Q: What does TASK on r²SCAN+rVV10 geometries give for a metal–ferroelectric–metal stack (Pca2_1 Hf0.5Zr0.5O2 (001) film, ZrN (001) electrodes, short-circuited) (t_FE = 8 cation layers, ordered cations, B1-ZrN strained to the FE lattice, abrupt monodomain model, P vs. cubic fluorite) (remark: the same calculation in r2SCAN+rVV10 missed its lab check; includes any change in the interface's bonding)?
A: The change in electron Schottky barrier height on polarization reversal (P away from minus toward the electrode) is 0.01 eV.

Q: What does DFT-LDA give for a perovskite BaZrO3 supercell of 8 formula units with 1 Zr replaced by Sc and another 1 by Ta (lowest-energy configuration found, zero stress, space group P2/m, pseudocubic axes with a ≤ b ≤ c) (remark: the same calculation in PBEsol on the r2SCAN+rVV10 structure missed its lab check; its symmetry isn't settled)?
A: The electronic contribution to the permittivity along a is 4.95, the relative permittivity at optical frequencies for E ∥ b is 4.94 and the electronic (ion-clamped) permittivity along c is 5.00.

Task: estimate the B3LYP-D4/C-PCM with no outer waters result for aqueous [Cu(C6H12NO4)(H2O)2]⁺ (distorted octahedral, doublet, ligand bound by 2 alcohol OH, 1 amine N and 1 carboxyl O, protonated at coordinated alcohol O ×2; ligand, in any protonation state: bicinate).
Answer: maximum harmonic vibrational wavenumber 3821 cm⁻¹

Q: What does DD-RSH-CAM give for K on Ba's site in rhombohedral BaTiO3 (R3m) (remark: a further charge may be stable; this method missed its lab check)?
A: The most positive stable charge is 1 e and the q_min (lowest stable charge state) is -1 e.

Task: estimate the HSE result for the hafnium–calcium complex (Hf_Al–Ca_Al) in 2H-AlN (charge +1, spin 1/2, about C1 symmetry, nucleus: Al with 4 N at 1.85 to 1.94 Å, 1.94 Å from the atom with the most spin).
Answer: ²⁷Al quadrupolar coupling constant 9.69 MHz, η_EFG 0.38, net unpaired spin inside the atomic Voronoi polyhedron -0.001 electrons, integrated s spin density inside the atomic PAW sphere -0.002 electrons, l = 1 component of the spin population in the atom's PAW sphere -0.005 electrons and d-orbital spin population in the atom's PAW sphere 0.003 electrons

Q: What does r²SCAN give for an O atom (bonded to 4 Zn; 3.81 Å from the defect) at an O vacancy (charge 0; the missing O was bonded to 1 In and 3 Zn; nearest metals In at 1.7 Å, Zn at 1.8 Å, Zn at 2.1 Å, Zn at 2.5 Å and In at 3.3 Å) in a-InZnO (In:Zn = 1:3) (remark: such values missed their lab check; a learned potential made the glass; it may ionize in a larger cell)?
A: The nuclear quadrupole coupling constant C_Q of ¹⁷O is 1.34 MHz and the quadrupolar asymmetry is 0.25.

Q: What does optB88-vdW//rev-vdW-DF2 give for BH2OC(CH3)(CHC(CH3)(O))(ads) → BHOC(CH3)(CHC(CH3)(O))(ads) + H(ads) on Ru(0001) (remark: the same calculation in rev-vdW-DF2 missed its lab check; a lower, chelated state may have been missed)?
A: The reaction barrier measured from the adsorbed reactant is 0.10 eV.

Q: What does RPBE give for the near-interface indium dangling bond (backed by two arsenic atoms and one oxygen atom) in a stack of HfO2 on indium-terminated InAs(001) (0.3 Å into the InAs from interface 1, the upper cation-terminated (001) face of InAs against HfO2, total charge 0, reaction: among the atoms of In• + HF, a step that breaks As-In and F-H and forms As-H) (remark: one path at one site in one model; a more direct path may be much lower; not checked against measurements)?
A: The ΔE_TS vs. DB⁰ + HF(g) is 1.01 eV.

Task: estimate the r²SCAN on HSE06 geometries result for a platinum atom occupying a zirconium lattice site in monoclinic ZrO2 (#14) (charge -1, spin 1/2, about C1 symmetry, nucleus: Pt with 6 O at 1.98 to 2.29 Å, part of the defect and with the most spin) (remark: transition-metal guests' couplings missed their lab check; this charge is never the stable one; the orbital term is left out, and may be large; in a test radical the isotropic part was over 25% off the all-electron value).
Answer: b(¹⁹⁵Pt) (A_∥ = a_iso + 2b) 217 MHz

Q: What does LAK on r²SCAN geometries give for the nearest metal to an H on metal at an O vacancy holding two H (charge 0) in a-InGaO (In:Ga = 2:1) (remark: such values missed their lab check; a learned potential made the glass; some sites aren't minima in HSE06; some sites include a lasting rearrangement of the glass)?
A: The gallium-71 quadrupolar coupling magnitude C_Q averaged across 9 sites where the atom is gallium is 18.6 MHz, the ⁷¹Ga nuclear quadrupole coupling constant C_Q (smallest absolute value, 9 sites with Ga in that position) is 7.1 MHz, the greatest absolute value of e²qQ/h (C_Q) for ⁷¹Ga among 9 such sites occupied by gallium is 35.4 MHz, the SD (1σ) of absolute ⁷¹Ga C_Q values (9 Ga sites) is 8.9 MHz, the mean magnitude of the ⁷¹Ga quadrupole coupling constant C_Q over the 5 sites bonded to 3 O and 1 H is 18.0 MHz and the mean magnitude of the ⁷¹Ga quadrupole coupling constant C_Q over the 4 sites bonded to 4 O and 1 H is 19.4 MHz.

Q: What does r²SCAN on r²SCAN+rVV10 geometries give for a surface Ge atom (bonded to 2 Ge and Si, and to W of the adsorbate; 0.5 Å below the adsorbate-free surface's top heavy atom) beside reacted WF6 (split into F5W (on Ge and Si) and F (on Si)) on pristine Si0.5Ge0.5(100) with buckled dimers in a p(2×2) arrangement (surface coverage 0.82 nm⁻²) (remark: one random arrangement of the alloy; other products may be lower)?
A: The atoms-in-molecules (AIM) charge on Ge in the ground state is -0.10 e.

Task: estimate the GGA-PBEsol result for the band of the Mo-O stretch of O bonded to Mo (the higher in wavenumber of 2 such; one mode per cell) at the reacting site after the step O-H* + MoOCl4 → O-MoOCl3* + HCl on hydroxylated m-HfO2(-111) with 2.3 terminal and 2.3 bridging OH groups per nm² (cell area 1.3 nm²) (remark: other bonds also changed, which the equation doesn't show; the product may have lower forms).
Answer: bond length averaged over the stretching bonds 1.683 Å

Q: What does RPBE//rev-vdW-DF2 give for the reaction AlH2(acac)* → AlH2* + acac* on Al/Cu-terminated θ-CuAl2(101) (acac: acetylacetonate) (remark: this method puts whole depositions too far uphill)?
A: The ΔE_rxn (species adsorbed separately) is 0.07 eV.

Task: estimate the HSE06 on r²SCAN geometries result for an O atom (bonded to 1 In and 2 Ga at 1.85 to 2.09 Å) in amorphous In-Ga oxide (In:Ga = 1:1) (defect-free, quenched sample 7) (remark: such values missed their lab check; a learned potential made the glass).
Answer: nuclear quadrupole coupling constant C_Q of ¹⁷O 5.92 MHz

Task: estimate the ωB97M-V/SMD//B3LYP-D4 result for the aqueous cleavage of the Si-C bond of SiF3-CH2NH2 (a cluster model of a low-k film, as made or after a plasma) by F⁻ (3 further explicit waters, etchant at 1 mol/L, associative path) (remark: this method missed its lab check; the change with temperature is unreliable).
Answer: activation free energy at 80 °C (largest rise from the reactants or any earlier minimum) 112.9 kJ/mol and log₁₀(k_TST/s⁻¹) per bond (80 °C, [etchant] = 1 M) -3.8

Q: What does binary-encounter-Bethe (BEB) theory on G0W0 levels//ωB97X-D3(BJ) give for gaseous MoHCl4 (name: tetrachlorohydridomolybdenum) (remark: not checked against measurements)?
A: The total electron impact ionisation cross-section at 10 eV is 0.0585 Å², the total electron impact ionisation cross-section at 12 eV is 0.380 Å², the total electron impact ionisation cross-section at 15 eV is 2.66 Å², the total electron impact ionisation cross-section at 20 eV is 7.51 Å², the total electron impact ionisation cross-section at 30 eV is 13.6 Å² and the total electron impact ionisation cross-section at 50 eV is 18.2 Å².